Calculated properties

HISS+SOC run on Ba2PN3 in P-1, (001) surface, 12.5 Å film (remark: doubtful: it includes the strain energy of another functional's geometry) finished: surface energy = 0.88 J m-2
DFT (r2SCAN) run on Ba2V3O9 (barium vanadium oxide) in P21, substitutional Cr impurity at the vanadium site (site 3 of 3), sublattice concentration 1/6 finished: calculated max. energy gap near E_F = 0.743 eV, calculated HOMO-LUMO energy gap ΔE_HL = 0.743 eV